Simulation summary

DFT (PBEsol) predicts that Ag2 Au3 Ba1 in P6/mmm has a compression modulus of 93 GPa.

SevenNet-l3i5 (machine-learned potential) gives K2SnHfTeSe3 in Pm a compression modulus of 28 GPa.

SevenNet-0 (machine-learned potential) gives Ag1 Ga1 Hg2 O4 in I$\bar{4}$2m a compression modulus of 92 GPa.

DFT (PBEsol) gives Ir5Cu in P4/mmm a compression modulus of 329 GPa.